First-principles data

crystal	space group	case	functional	result	lab value
NiAs-type IrSb	-	-	r2SCAN+rVV10	crystallographic density D_x 13.48 g/cm^3; formation energy with respect to competing phases 100 meV atom⁻¹; cohesive energy 5.42 eV per atom; electronic DOS g(E_F) 0.44 per eV per atom	-
1T-TiTe2	-	-	r2SCAN+rVV10	crystallographic density D_x 6.14 g/cm^3; formation energy with respect to competing phases -35 meV atom⁻¹; cohesive energy 4.14 eV per atom; electronic DOS g(E_F) 0.42 per eV per atom	density = 6.26 g/cm³ (CdI2 type, X-ray diffraction), cohesive energy = 3.84 eV per atom (heats of formation)
Ti4NbIn3 intermetallic	P4/mmm, No. 123	-	r2SCAN meta-GGA	crystallographic density D_x 7.05 g/cm^3; formation energy with respect to competing phases -11 meV atom⁻¹; cohesive energy 4.29 eV per atom; electronic DOS g(E_F) 0.42 per eV per atom	-
akermanite Ca2MgSi2O7	-	-	r2SCAN meta-GGA	crystallographic density D_x 2.97 g/cm^3; formation energy with respect to competing phases 21 meV atom⁻¹; cohesive energy 6.15 eV per atom	density = 3 g/cm³ (akermanite, printed as specific gravity)
VMo3	Fm-3m	-	r2SCAN meta-GGA	crystallographic density D_x 9.38 g/cm^3; formation energy with respect to competing phases 3 meV atom⁻¹; cohesive energy 5.49 eV per atom; electronic DOS g(E_F) 0.50 per eV per atom	-
PaRu2Al intermetallic	Fm-3m, No. 225	-	r2SCAN meta-GGA	crystallographic density D_x 11.12 g/cm^3; cohesive energy 6.23 eV per atom; electronic DOS g(E_F) 0.492 per eV per atom	-
Hg2CdZnS4 (mercury cadmium zinc sulfide)	I-42m, No. 121	-	r2SCAN+rVV10	crystallographic density D_x 6.19 g/cm^3; formation energy with respect to competing phases 29 meV atom⁻¹; cohesive energy 2.63 eV per atom	-
Ca3YTe4	R-3m	-	r2SCAN+rVV10	crystallographic density D_x 4.83 g/cm^3; formation energy with respect to competing phases 14 meV atom⁻¹; cohesive energy 4.45 eV per atom; electronic DOS g(E_F) 0.20 per eV per atom	-
Li3Mg4Al2 intermetallic	P-3m1, No. 164	-	r2SCAN meta-GGA	crystallographic density D_x 1.67 g/cm^3; formation energy with respect to competing phases 17 meV atom⁻¹; cohesive energy 2.18 eV per atom; electronic DOS g(E_F) 0.20 per eV per atom	-
Mg3RhSn intermetallic	Cmcm, No. 63	-	r2SCAN meta-GGA	crystallographic density D_x 5.02 g/cm^3; formation energy with respect to competing phases 4 meV atom⁻¹; cohesive energy 3.16 eV per atom; electronic DOS g(E_F) 0.40 per eV per atom	-
Sr16Mn7Mo8AsO48	P1, No. 1	-	r2SCAN+U	crystallographic density D_x 5.43 g/cm^3; formation energy with respect to competing phases 22 meV atom⁻¹	-
BiGe3Te6	P21/m	-	r2SCAN+rVV10	crystallographic density D_x 6.67 g/cm^3; formation energy with respect to competing phases 112 meV atom⁻¹; cohesive energy 2.99 eV per atom; electronic DOS g(E_F) 0.25 per eV per atom	-
BaSrRuO4 (barium strontium ruthenium oxide)	I4mm, No. 107	-	r2SCAN meta-GGA	crystallographic density D_x 6.37 g/cm^3; formation energy with respect to competing phases 19 meV atom⁻¹; cohesive energy 5.38 eV per atom; electronic DOS g(E_F) 0.25 per eV per atom	-
Pb2La4I3 (lead lanthanum iodide)	P-3m1, No. 164	-	optB86b-vdW	crystallographic density D_x 6.59 g/cm^3; formation energy with respect to competing phases 19 meV atom⁻¹; electronic DOS g(E_F) 0.32 per eV per atom	-
Mn4Co5Zn intermetallic	P4/mmm, No. 123	-	r2SCAN meta-GGA	crystallographic density D_x 8.37 g/cm^3; formation energy with respect to competing phases 97 meV atom⁻¹; cohesive energy 3.87 eV per atom; electronic DOS g(E_F) 0.76 per eV per atom	-
hcp Mo	-	-	r2SCAN meta-GGA	crystallographic density D_x 9.98 g/cm^3; cohesive energy 5.13 eV per atom; electronic DOS g(E_F) 1.141 per eV per atom	Mo (Im-3m): density = 10220 kg/m³ (>99% pure), cohesive energy = 651 kJ/mol (standard atomisation enthalpy)
Fe3Pt7 intermetallic	P4/mmm, No. 123	-	r2SCAN meta-GGA	crystallographic density D_x 17.54 g/cm^3; formation energy with respect to competing phases 1 meV atom⁻¹; cohesive energy 5.68 eV per atom; electronic DOS g(E_F) 0.61 per eV per atom	-
KYGeS4	P21, No. 4	-	r2SCAN meta-GGA	crystallographic density D_x 3.05 g/cm^3; formation energy with respect to competing phases -20 meV atom⁻¹; cohesive energy 4.42 eV per atom	-
Li7VAs4 (lithium vanadium arsenide)	C2/c, No. 15	-	r2SCAN meta-GGA	crystallographic density D_x 3.10 g/cm^3; formation energy with respect to competing phases -21 meV atom⁻¹; cohesive energy 3.04 eV per atom	-
CuSn4S8 (copper tin sulfide)	F-43m, No. 216	-	r2SCAN meta-GGA	crystallographic density D_x 4.56 g/cm^3; formation energy with respect to competing phases 22 meV atom⁻¹; cohesive energy 3.58 eV per atom; electronic DOS g(E_F) 0.23 per eV per atom	-
Pd4CuSb (palladium copper antimonide)	Cmmm, No. 65	-	r2SCAN meta-GGA	crystallographic density D_x 11.03 g/cm^3; formation energy with respect to competing phases 30 meV atom⁻¹; cohesive energy 4.10 eV per atom; electronic DOS g(E_F) 0.41 per eV per atom	-
Sr2Ru3O8 (strontium ruthenium oxide)	C2/m, No. 12	-	r2SCAN meta-GGA	crystallographic density D_x 5.60 g/cm^3; formation energy with respect to competing phases 39 meV atom⁻¹; cohesive energy 5.29 eV per atom	-
Hf4GeSi7	P-1	-	r2SCAN meta-GGA	crystallographic density D_x 8.29 g/cm^3; formation energy with respect to competing phases 28 meV atom⁻¹; cohesive energy 5.71 eV per atom; electronic DOS g(E_F) 0.22 per eV per atom	-
KPrCdTe3 (potassium praseodymium cadmium telluride)	Cmcm, No. 63	-	r2SCAN+rVV10	crystallographic density D_x 5.28 g/cm^3; formation energy with respect to competing phases 18 meV atom⁻¹	-
ZrVGe (zirconium vanadium germanide)	P4/nmm, No. 129	-	r2SCAN meta-GGA	crystallographic density D_x 7.00 g/cm^3; formation energy with respect to competing phases -87 meV atom⁻¹; cohesive energy 5.50 eV per atom; electronic DOS g(E_F) 0.43 per eV per atom	-
Mg32Rh31InSi32 (magnesium rhodium indium silicide)	Cm, No. 8	-	r2SCAN meta-GGA	crystallographic density D_x 5.58 g/cm^3; formation energy with respect to competing phases 8 meV atom⁻¹; cohesive energy 4.63 eV per atom; electronic DOS g(E_F) 0.34 per eV per atom	-
BaPdBi intermetallic	Pnma, No. 62	-	DFT (PBEsol)	crystallographic density D_x 9.11 g/cm^3; formation energy with respect to competing phases 9 meV atom⁻¹; electronic DOS g(E_F) 0.81 per eV per atom	-
half-Heusler ScPtSb	-	-	r2SCAN meta-GGA	crystallographic density D_x 9.38 g/cm^3; formation energy with respect to competing phases -265 meV atom⁻¹; cohesive energy 5.39 eV per atom	-
Fe3Sn2 intermetallic	R-3m, No. 166	-	DFT (PBEsol)	crystallographic density D_x 8.71 g/cm^3; formation energy with respect to competing phases 19 meV atom⁻¹; electronic DOS g(E_F) 0.52 per eV per atom	-
In4Se3 (indium selenide)	Pnnm, No. 58	no spin	r2SCAN+rVV10	crystallographic density D_x 5.96 g/cm^3; cohesive energy 3.22 eV per atom	-
Ni5B3 (nickel boride)	I4/mcm, No. 140	-	r2SCAN meta-GGA	crystallographic density D_x 8.02 g/cm^3; formation energy with respect to competing phases 38 meV atom⁻¹; cohesive energy 5.48 eV per atom; electronic DOS g(E_F) 0.45 per eV per atom	-
La6CoIn2 intermetallic	Amm2, No. 38	-	r2SCAN meta-GGA	crystallographic density D_x 6.57 g/cm^3; formation energy with respect to competing phases 69 meV atom⁻¹; electronic DOS g(E_F) 0.82 per eV per atom	-